First-principles data

clean mixed-dimer InP(001)-2×4, reaction As(CH3)3(g) → As(CH3)2* + CH3* (dissociative adsorption; As(CH3)2 goes to the P atom and CH3 to the In atom) at the two atoms of one dimer (bare In and bare P), 2.77 nm² cell by r2SCAN+rVV10 => length of the new arsenic–phosphorus bond in the reaction product 2.30 angstrom, length of the new carbon–indium bond in the reaction product 2.18 angstrom